At the r2SCAN meta-GGA level, a two-dimensional (2D) nanosheet of PtS2Se2Zr (+4.5% uniaxial strain along the shortest lattice vector, other dimensions fixed) shows an electron effective mass m* of 0.42 m_e. At the DFT (PBE) level, S2SeTeZn4 (P3m1) (remark: without LO-TO splitting) shows a top zone-centre optical mode of 312 cm-1. According to EAM (force field), iron palladium (Pm-3m) (remark: not the ground state) has a VRH shear modulus G of 42.67 GPa, a Young's modulus (Voigt–Reuss–Hill average) of 118.2 GPa, an elastic stiffness c11 of 186.7 GPa, an elastic stiffness c12 of 162.0 GPa, an elastic stiffness c44 of 91.29 GPa and a polycrystalline Poisson's ratio ν (Hill average) of 0.384. At the MACE-MPA-0 (machine-learned potential) level, GeO8Si2Zr (P-1) shows a VRH shear modulus G of 134.3 GPa, a Young's modulus (Voigt–Reuss–Hill average) of 336.4 GPa, a polycrystalline Poisson's ratio ν (Hill average) of 0.252, a longitudinal wave speed cL in a polycrystal of 8.978 km/s, a shear sound speed (polycrystalline) of 5.169 km/s and a Debye temperature (elastic) of 804.7 K. At the DFT-LDA level, VCo2Ge (Fm-3m) (on the lattice of VCo2Si) shows a computed band-gap energy of 0.00 eV. At the WC level, carobbiite (potassium fluoride) shows a computed band-gap energy of 6.27 eV. When KF (Fm-3m) is measured, the band gap is 10.7 eV (rocksalt). At the DFT (PBE) level, 8H-SiC (P63mc) (+0.75% uniaxial strain along [11-20]) shows an average strain perpendicular to the loading direction of -0.109 %. According to PET-OMat-S (machine-learned potential), TiBiFe2O6 (R3) has a VRH shear modulus G of 36.63 GPa, a Young's modulus (Voigt–Reuss–Hill average) of 101.0 GPa, an elastic stiffness c11 of 238.9 GPa, an elastic stiffness c12 of 130.9 GPa, an elastic stiffness c13 of 94.66 GPa and an elastic stiffness c33 of 165.8 GPa.